DFT results

Q: What does r2SCAN + Landauer transport give for substitutional Ag on Cu sites at the θ-CuAl2 (112)[1-10] symmetric tilt boundary (1.21 solute atoms per nm²) (remark: this method missed its lab check on pure metals' clean boundaries; may include another fault beside the boundary; a lower structure may exist; may not be converged)?
A: The solute-induced increase in specific grain boundary resistance is 0.008 fΩ m², the RA is 0.596 fΩ m², the average probability of electron reflection is 37.2 % and the area-normalized Landauer conductance is 0.6242 ×10¹⁵ S/m².

Q: What does PBEsol ΔSCF on r2SCAN+rVV10 geometries give for a C atom (in C4H10AlO; bonded to 3 H and Al) of the adsorbed product of the step Si-H* + AlMe2(OiPr) → Si-AlMe(OiPr)* + CH4 on H-terminated Si0.5Ge0.5(100)-(2×1) (one H per dimer atom) (coverage 0.82 per nm²) (remark: its lab check passed, but had no case like this; one random arrangement of the alloy; the product may have lower forms)?
A: The binding energy Eb of the carbon 1s level with respect to the vacuum level of the surface without adsorbates (calibrated to one measured line) is 288.37 eV.

Task: estimate the r2SCAN-D4//ωB97X-D3(BJ) result for the initial complex formed between RuF5 and HCOOH in the gas phase before protolytic cleavage to Ru(HCOO)F4 and HF (quartet) (remark: not checked against measurements).
Answer: relative enthalpy at 298 K (vs. separated reactants) -175.1 kJ/mol

Task: estimate the harmonic transition-state theory on optB88-vdW//rev-vdW-DF2 result for C2H5* dissociation into CH3* and CH2* on the Co/Si-terminated CoSi2(110) surface (remark: the same calculation in rev-vdW-DF2 missed its lab check on barriers).
Answer: decadic logarithm of the forward rate coefficient in s⁻¹ at 200 °C -2.7, decadic logarithm of the forward rate coefficient in s⁻¹ at 300 °C 0.0, decadic logarithm of the forward rate coefficient in s⁻¹ at 400 °C 1.9 and log10 of the site-normalized backward rate constant in s⁻¹ at unit coverages, 300 °C -2.3

Task: estimate the r2SCAN with semicore states result for a Ga atom (bonded to 5 O at 1.83 to 2.13 Å) in amorphous phase of In-Ga-Zn-O with 2:1:3 cation stoichiometry (defect-free, quenched sample 6) (remark: such values missed their lab check; a learned potential made the glass).
Answer: ⁷¹Ga quadrupole coupling constant (C_Q) -23.9 MHz

Q: What does rev-vdW-DF2 give for the elementary step Ru(CH3C(CH)C(CH2)CH3)* ⟶ Ru* + CH3C(CH)C(CH2)CH3* on Al/Ru-terminated RuAl(110) (remark: this method puts whole depositions too far uphill)?
A: The reaction energy for separately adsorbed reactants and products is 0.28 eV.

Task: estimate the PBEsol + dilute-defect thermodynamics with r2SCAN vibrations result for a missing Si atom (V_{Si}) in WSi2 (space group I4/mmm) (remark: the same calculation in r2SCAN missed its lab check on diffusion in compounds; may not be converged with the cell's size).
Answer: log10 of the equilibrium defect concentration per lattice site at 400 °C in the stoichiometric crystal -14.4, lg cd at thermal equilibrium, 400 °C, +0.2 at.% Si off stoichiometry, cd per lattice site -20.5 and lg cd at thermal equilibrium, 400 °C, +0.2 at.% W off stoichiometry, cd per lattice site -4.6

Task: estimate the RPBE result for an O vacancy near the (11-20)-oriented 4H-SiC/SiO2 interface (5.0 Å into the amorphous SiO2 from interface 1, total charge 0, reaction: Si-Si + H2 → Si-H + H-Si) (remark: one path at one site in one model; not checked against measurements).
Answer: activation barrier in the forward direction 2.09 eV, Ea,rev 2.56 eV and total-energy change from initial to final state -0.46 eV

Task: estimate the LAK with a full core hole on r2SCAN geometries result for an O atom (neighbours Ga at 1.86 Å (which has 4 O), Zn at 2.06 Å (4 O), In at 2.12 Å (6 O), In at 2.23 Å (6 O)) in amorphous phase of In-Ga-Zn-O with 1:1:2 cation stoichiometry (defect-free, quenched sample 5, 1 eV broadening, energy scale calibrated to ZnO's measured peak) (remark: such values missed their lab check; a learned potential made the glass).
Answer: onset energy of the oxygen K-edge NEXAFS spectrum at the 0.25 Mb level 532.61 eV, absorption-weighted mean photon energy ⟨E⟩ at the O K edge from 528 to 548 eV 538.50 eV, energy of the 1st of 2 peaks in the oxygen K-edge X-ray absorption spectrum 534.8 eV and O K-edge photoabsorption peak location (no. 2 of 2) 538.6 eV

Q: What does r²SCAN give for GeTe (space group R3m) (polar rhombohedral structure, in compression along [10-10], other stresses relaxed)?
A: The initial modulus of elasticity is 65 GPa.

Q: What does GGA-PBEsol give for the band of the Ru-C stretch of CH bonded to two C and Ru (mixed with the skeletal bend at CH bonded to two C and Ru; one mode per cell) at the reacting site after the step Ru(chd)(CO)3 → Ru(chd)(CO)2* + CO (chd = 1,3-cyclohexadiene) on α-cristobalite SiO2(101) with 4.9 single silanols per nm² (1.6 nm² cell) (remark: not checked against measurements; the product may have lower forms; less sure, as it couples to atoms that were held)?
A: The IIR per cell (E ⊥ surface) is 1.2 km/mol.

Task: estimate the LAK on r2SCAN geometries result for an O atom (bonded to 2 In and 2 Zn at 1.96 to 2.29 Å) in amorphous phase of In-Ga-Zn-O with 5:1:6 cation stoichiometry (defect-free, quenched sample 6) (remark: such values missed their lab check; a learned potential made the glass).
Answer: NQCC C_Q for ¹⁷O -2.20 MHz